Calculated properties

| crystal | space group | theory | net spin moment (with spin-orbit coupling) [μB per formula unit] |
|---|---|---|---|
| Mg2Co5SnB2 | #127 | r²SCAN | 0.08 |
| Sc6PdSb2 | #189 | r²SCAN | 4.54 |
| WCo | #166 | r²SCAN | 0.38 |
| Hf3TaV8 | #156 | r²SCAN | 3.44 |